At the HSE06 level, Fe substituting for In (Fe_In) in ZnInGaO4 [R3m] (ordered model, charge +1, 4 unpaired electrons) (remark: its small supercell probably lowers the symmetry) shows a distance from Fe to O (the nearest O) of 1.93 Å, a stretching force constant between Fe and O (the nearest O) of 4.1 eV/Å², a distance from Fe to O (the 2nd to 3rd nearest O) of 1.94 Å, a stretching force constant between Fe and O (the 2nd to 3rd nearest O) of 3.7 eV/Å², a distance from Fe to O (the 4th nearest O) of 1.96 Å and a stretching force constant between Fe and O (the 4th nearest O) of 3.1 eV/Å².